First-principles data

We ran PET-OMAD-S (machine-learned potential) on LaCaCu2Ga2 [P-3m1] (remark: doubtful: it relaxed to a cell whose proportions differ from the given one's by over 8%; without LO-TO splitting) and found that its highest optical phonon frequency at Γ is 184 cm^-1.